Cs8Sb2Te (space group Immm)
functional: DFT-HSE06
calculated direct band gap: 1.39 eV
calculated SOC-corrected band gap: 1.04 eV
calculated spin-orbit-corrected direct band-gap energy: 1.29 eV

Ac3Mg2VO9 (space group P-3m1)
functional: DFT-HSE06
calculated direct band gap: 2.57 eV
calculated SOC-corrected band gap: 2.43 eV
calculated spin-orbit-corrected direct band-gap energy: 2.48 eV

KYI4 (space group C2/m)
functional: DFT-HSE06
calculated direct band gap: 3.22 eV
calculated SOC-corrected band gap: 2.83 eV
calculated spin-orbit-corrected direct band-gap energy: 3.02 eV

BrF2In (space group C2/m)
functional: DFT-HSE06
calculated direct band gap: 4.37 eV
calculated SOC-corrected band gap: 4.13 eV

CdK2O4Zr (space group P2/m)
functional: DFT-HSE06
calculated direct band gap: 4.49 eV
calculated SOC-corrected band gap: 3.94 eV

Sr2H2S (space group P-3m1)
functional: DFT-HSE06
calculated direct band gap: 4.09 eV
calculated SOC-corrected band gap: 2.85 eV

ClHNiO (space group R3m)
functional: DFT-HSE06
calculated direct band gap: 4.81 eV

B6Dy4O15 (space group C2/c)
functional: DFT-r2SCAN
remark: 4f levels left out
calculated direct band gap: 6.19 eV

ullmannite-type IrSbSe (space group P213)
functional: GW (G₀W₀@r2SCAN)
calculated direct band gap: 1.98 eV
spectral weight of the quasiparticle peak at the VBM: 0.78
CBM quasiparticle weight Z: 0.80
calculated SOC-corrected band gap: 1.67 eV
calculated spin-orbit-corrected direct band-gap energy: 1.89 eV

Ba3IrLuO9Ru (space group P63mc)
functional: DFT-HSE06
calculated direct band gap: 1.37 eV

Ca2O6TeZn (space group R-3)
functional: DFT-HSE06
calculated direct band gap: 4.19 eV
calculated SOC-corrected band gap: 4.15 eV
calculated spin-orbit-corrected direct band-gap energy: 4.18 eV

Na2CaNpF8 (space group I-4m2)
functional: r2SCAN+U
calculated direct band gap: 2.63 eV
calculated SOC-corrected band gap: 2.39 eV

AsNaO5Pb (space group C2/c)
functional: DFT-r2SCAN
calculated direct band gap: 1.85 eV
calculated SOC-corrected band gap: 1.87 eV

vanadium(III) oxyfluoride (VOF) (space group P21/c)
functional: r2SCAN+U
calculated direct band gap: 0.86 eV

CaF8PbZn2 (space group I-4)
functional: DFT-HSE06
calculated direct band gap: 6.55 eV
calculated SOC-corrected band gap: 6.17 eV
calculated spin-orbit-corrected direct band-gap energy: 6.19 eV

AgK3S8U3 (space group R-3m)
functional: DFT-HSE06
calculated direct band gap: 2.18 eV